Calculated properties

[DFT-r2SCAN] Ca₄As₂HBr (space group R3̄m): hole mass (harmonic mean over directions) = 0.775 m_e, shear modulus (Hill average) = 18.02 GPa, Young's modulus (Hill average) = 45.22 GPa, elastic constant C11 = 69.89 GPa, elastic constant C12 = 28.56 GPa
[DFT-r2SCAN] zirconium germanate (space group R3̄m): hole mass (harmonic mean over directions) = 0.972 m_e
[mBJ] magnesium gallium aluminum oxide (Mg₂GaAl₃O₈) (space group R3m) (remark: doubtful): hole mass (harmonic mean over directions) = 2.658 m_e
[DFT-HSE06] monoclinic zirconia, +6.75% shear strain between [100] and [010] (remark: doubtful): hole mass (harmonic mean over directions) = 2.507 m_e
[rVV10] C₆H₁₈SSi₂ (space group C2/c), at 8 GPa (remark: doubtful): hole mass (harmonic mean over directions) = 2.796 m_e
[DFT-PBEsol] magnesium lead zinc sulfide (Mg₃PbZn₂S₆) (space group P1): hole mass (harmonic mean over directions) = 0.868 m_e
[r2SCAN+D3(BJ)] nitrogen (space group P1̄), at 1 GPa: hole mass (harmonic mean over directions) = 4.338 m_e
[DFT-r2SCAN] cesium tantalum niobium telluride (Cs₆TaNbTe₈) (space group P4̄3m): hole mass (harmonic mean over directions) = 1.144 m_e, median energy of the optical transitions = 4.616 eV
[r2SCAN+D4] C4H6N2Se3 (space group P21/c), on the lattice of C4H6N2S3: hole mass (harmonic mean over directions) = 2.571 m_e
[DFT-PBEsol] cadmium mercury zinc selenide (Cd₃HgZn₄Se₈) (space group R3m), at 4.5 GPa (remark: doubtful: the gap is so narrow that the bands may be inverted): hole mass (harmonic mean over directions) = 0.160 m_e
[DFT-r2SCAN] Ba₂GeSe₂S₂ (space group P2₁/m), on the lattice of Ba2SiSe2S2 (remark: doubtful): hole mass (harmonic mean over directions) = 0.442 m_e
[TASK] copper molybdenum selenide (Cu₂MoSe₄) (space group I4̄2m): hole mass (harmonic mean over directions) = 0.850 m_e